{"formula": "Ba₄ZrO₆", "sg": "#167", "xc": "DFT (r2SCAN)", "net magnetic moment [μB per atom]": 0.00}